Simulation summary

According to DFT-r2SCAN, SmBi2O4Cl [P4/mmm] has a mean Bader charge (Sm) of 2.25 e, a mean Bader charge (Bi) of 1.89 e, a mean Bader charge (O) of -1.31 e and a mean Bader charge (Cl) of -0.78 e.
At the DFT-r2SCAN level, CeNiRu$_2$B$_2$ [Cmmm] shows a mean Bader charge (Ce) of 1.39 e, a mean Bader charge (Ni) of -0.12 e, a mean Bader charge (Ru) of -0.30 e and a mean Bader charge (B) of -0.33 e.